DFT results

CuCl adsorbed on Al-terminated θ-CuAl2(001) precovered with 5.5 Cu per nm², 1.46 nm² cell by rev-vdW-DF2 (remark: an adsorbed state may be short-lived; the layer has a lower arrangement that the search missed) -> shortest adsorbate-to-substrate Cu–Al bond distance 2.40 angstrom, shortest Cu_ads–Cu_surf distance 2.44 angstrom, shortest adsorbate-to-substrate Cl–Al bond distance 2.28 angstrom, internal Cu-Cl bond length of the adsorbate 2.34 angstrom